Calculated properties

The (110) surface plane of CaLaPdAu (F-43m, No. 216) (slab thickness = 10.2 Å) was studied in DFT-PBEsol, where its surface energy γ equals 0.82 J/m^2.
The (110) surface plane of Zr3TiRh4 (P4/mmm, No. 123) (slab thickness = 11.0 Å) was studied in PET-OMAD-S (machine-learned potential), where its surface energy γ equals 1.61 J/m^2.
The (100) surface plane of MgZnO2 (Pmma, No. 51) (slab thickness = 19.1 Å) was studied in rigid-ion Morse (force field), where its surface energy γ equals 1.06 J/m^2.
Within DFT-HSE06, the (11-20) surface plane of Na2Li2CaBi2 (R-3m, No. 166) (slab thickness = 12.3 Å) is found to have a surface energy γ of 0.45 J/m^2.
Within HISS, the (11-20) surface plane of Sr2Ag2PBi (P3m1, No. 156) (slab thickness = 4.6 Å) (remark: doubtful: it includes the strain energy of another functional's geometry) is found to have a surface energy γ of 0.57 J/m^2.
The (11-20) surface plane of NiCuSb2 (P-3m1, No. 164) (slab thickness = 14.2 Å) was studied in MACE-MPA-0 (machine-learned potential), where its surface energy γ equals 0.70 J/m^2.
Within DFT-HSE06, the (111) surface plane of Nb2Ru6B (Fm-3m, No. 225) (slab thickness = 9.1 Å) (remark: doubtful: it includes the strain energy of another functional's geometry) is found to have a surface energy γ of 2.97 J/m^2.
Within DFT-HSE06, the (100) surface plane of LaRhNiSnSb (P4/nmm, No. 129) (slab thickness = 8.8 Å) (remark: doubtful: it includes the strain energy of another functional's geometry) is found to have a surface energy γ of 1.09 J/m^2.
Within DFT-PBEsol, the (100) surface plane of Al5P2As3 (C2, No. 5) (slab thickness = 17.7 Å) is found to have a surface energy γ of 1.50 J/m^2.
The (10-10) surface of La3Pt2NiSn3 (P-62m) (6.6 Å film) was studied in DFT-HSE06 (remark: doubtful: it includes the strain energy of another functional's geometry), where its surface energy γ equals 1.17 J/m^2.
Within DFT-r2SCAN, the (10-10) surface of RbVBr3 (P63/mmc) (12.7 Å film) is found to have a surface energy γ of 0.10 J/m^2.
Within DFT-HSE06, the (001) surface of Ba2In2O5 (C2/m) (11.9 Å film) is found to have a surface energy γ of 1.00 J/m^2.
Within r2SCAN+rVV10, the (010) surface of NbNiGe (Pnma) (5.6 Å film) is found to have a surface energy γ of 2.71 J/m^2.
The (10-10) surface plane of LaPdAg2In4 (R-3m, No. 166) (slab thickness = 4.0 Å) was studied in MACE-MPA-0 (machine-learned potential), where its surface energy γ equals 0.77 J/m^2.
The (010) surface plane of Y2Zr2O7 (yttrium zirconate) (C2/m, No. 12) (slab thickness = 14.1 Å) was studied in DFT-HSE06, where its surface energy γ equals 1.27 J/m^2.
Within DFT-r2SCAN, the (10-10) surface plane of TaFeB (P-62m, No. 189) (slab thickness = 5.1 Å) (remark: doubtful: it includes the strain energy of another functional's geometry) is found to have a surface energy γ of 3.55 J/m^2.
Within DFT-HSE06, the (101) surface plane of YHfCu4 (P4/mmm, No. 123) (slab thickness = 9.3 Å) (remark: doubtful: it includes the strain energy of another functional's geometry) is found to have a surface energy γ of 1.83 J/m^2.
Within r2SCAN+rVV10, the (10-11) surface plane of V4Cr (R-3m, No. 166) (slab thickness = 6.9 Å) is found to have a surface energy γ of 3.36 J/m^2.
Within SOGGA, the (100) surface plane of HfGeTe (P4/nmm, No. 129) (slab thickness = 7.7 Å) (remark: doubtful: it includes the strain energy of another functional's geometry) is found to have a surface energy γ of 1.43 J/m^2.
The (110) surface plane of MoMnIrSi (F-43m, No. 216) (slab thickness = 4.2 Å) was studied in DFT-r2SCAN (remark: doubtful), where its surface energy γ equals 2.14 J/m^2.
The (11-20) surface of BaCaIrGa (R3m) (8.6 Å film) was studied in PET-OMat-S (machine-learned potential), where its surface energy γ equals 0.48 J/m^2.
Within DFT-PBEsol, the (100) surface plane of TiAu4 (I4/m, No. 87) (slab thickness = 12.9 Å) is found to have a surface energy γ of 1.89 J/m^2.
Within MACE-MPA-0 (machine-learned potential), the (111) surface plane of Mg2Sc6O (Fm-3m, No. 225) (slab thickness = 10.4 Å) is found to have a surface energy γ of 1.20 J/m^2.
The (11-20) surface plane of Ga4AlPSb4 (R3m, No. 160) (slab thickness = 8.5 Å) was studied in DFT-HSE06 (remark: doubtful: it includes the strain energy of another functional's geometry), where its surface energy γ equals 0.50 J/m^2.
Within DFT-HSE06, the (110) surface of Mn5ZnGa4 (P4/mmm) (7.6 Å film) (remark: doubtful: it includes the strain energy of another functional's geometry) is found to have a surface energy γ of 0.75 J/m^2.
The (100) surface plane of Mg6RhAg (I4/mmm, No. 139) (slab thickness = 6.8 Å) was studied in sX-LDA (remark: doubtful: it includes the strain energy of another functional's geometry), where its surface energy γ equals 0.96 J/m^2.
The (110) surface plane of Ba2MgSeO6 (Fm-3m, No. 225) (slab thickness = 8.4 Å) was studied in DFT-r2SCAN, where its surface energy γ equals 1.20 J/m^2.
The (010) surface plane of Au6CuAl2 (Fmmm, No. 69) (slab thickness = 11.2 Å) was studied in DFT-PBEsol, where its surface energy γ equals 0.89 J/m^2.
Within DFT-HSE06, the (010) surface plane of BaBi2O6 (Fddd, No. 70) (slab thickness = 8.1 Å) is found to have a surface energy γ of 0.68 J/m^2.
Within DFT-HSE06, the (100) surface plane of Ti3MoN2 (C2/m, No. 12) (slab thickness = 8.5 Å) (remark: doubtful: it includes the strain energy of another functional's geometry) is found to have a surface energy γ of 1.78 J/m^2.
The (11-20) surface of Cr4AuGaC2 (P-6m2) (7.1 Å film) was studied in DFT-PBEsol, where its surface energy γ equals 2.59 J/m^2.
Within DFT-PBEsol, the (100) surface plane of CrCo5 (C2/m, No. 12) (slab thickness = 14.7 Å) (remark: doubtful) is found to have a surface energy γ of 3.15 J/m^2.